DD-PBE0 on HSE06 geometries gives a fluorine-for-oxygen substitution neighboring a titanium-for-hafnium substitution in HfZrO4 (hafnium zirconate) (Pc) (polar orthorhombic phase, Hf and Zr in alternate (001) planes, charge -1, spin 1, on the O site with 2 Hf and 1 Zr at a mean 2.11 Å, about C1 symmetry) a net spin on all the F atoms of 0.03 electrons, a net spin on all the Hf atoms of 0.03 electrons, a net spin on all the O atoms of 0.23 electrons, a net spin on all the Ti atoms of 1.62 electrons and a net spin on all the Zr atoms of 0.09 electrons.

PBEsol on HSE06 geometries gives a lithium-for-zinc substitution neighboring an interstitial fluorine atom in InGaZnO4 (indium gallium zinc oxide) (P2/m) (Ga and Zn ordered in rows, charge -1, spin 1/2, about C1 symmetry) a net spin on all the F atoms of 0.08 electrons, a net spin on all the Ga atoms of -0.01 electrons, a net spin on all the In atoms of 0.00 electrons, a net spin on all the Li atoms of 0.00 electrons, a net spin on all the O atoms of 0.89 electrons and a net spin on all the Zn atoms of 0.04 electrons.